DFT results

compound  symmetry  case  method  remark  result
Ti6Mn3TlIn2  Cmmm  -  rSCAN  -  density of states within about 0.4 eV of the Fermi energy 0.547 states/eV per atom
ordered SnS0.75Se0.75Te0.5  P3m1  -  LDA  -  density of states within about 0.4 eV of the Fermi energy 0.313 states/eV per atom
Ta4GeSi7  P4mm  -  rev-vdW-DF2  -  density of states within about 0.4 eV of the Fermi energy 0.288 states/eV per atom
Mg3HfZr2Ni6  Immm  -  r²SCAN+rVV10  -  density of states within about 0.4 eV of the Fermi energy 0.691 states/eV per atom; MgZrNi2–MgHfNi2 mixing energy (Fm-3m endmembers as reference) 0.549 meV atom⁻¹
TiTaGe2As2  P4mm  -  LDA  -  density of states within about 0.4 eV of the Fermi energy 0.281 states/eV per atom
Sc6Ir3RuTl2  I4mm  -  PBEsol  -  density of states within about 0.4 eV of the Fermi energy 0.424 states/eV per atom; highest Γ-point phonon frequency of the simulation cell 318.8 cm⁻¹; Sc3Ru2Tl–Sc3Ir2Tl mixing energy (P4/mmm endmembers as reference) -10.97 meV atom⁻¹
Cu3S2  R32  -  vdW-DF3-opt2  -  density of states within about 0.4 eV of the Fermi energy 0.728 states/eV per atom
BaCuSn2Ge  I4mm  -  LDA  -  density of states within about 0.4 eV of the Fermi energy 0.302 states/eV per atom; highest Γ-point phonon frequency of the simulation cell 214.4 cm⁻¹
Nb4Mo3Pt  Pmmm  -  r2SCAN  -  density of states within about 0.4 eV of the Fermi energy 0.680 states/eV per atom
C2Si3  Cm  -  TM  -  density of states within about 0.4 eV of the Fermi energy 0.215 states/eV per atom
Ca3YLu2Ni6  Cmmm  on the lattice of Ca3YLu2Rh6  HSE12  -  density of states within about 0.4 eV of the Fermi energy 0.425 states/eV per atom
ScZn2  P6/mmm  -  HSEsol  -  density of states within about 0.4 eV of the Fermi energy 0.483 states/eV per atom; highest Γ-point phonon frequency of the simulation cell 253.3 cm⁻¹
Ca2RuPt3  R-3m  -  HSE06  -  density of states within about 0.4 eV of the Fermi energy 0.537 states/eV per atom
V2Pd8NiRu  C2/m  -  r2SCAN  -  density of states within about 0.4 eV of the Fermi energy 1.050 states/eV per atom
Cu3NiAl8  Pm-3m  keeping the NiPt3Al8 lattice  HSE06  doubtful  density of states within about 0.4 eV of the Fermi energy 0.247 states/eV per atom
NbSi2C3  P6_3mc  -  HSE06  -  density of states within about 0.4 eV of the Fermi energy 0.256 states/eV per atom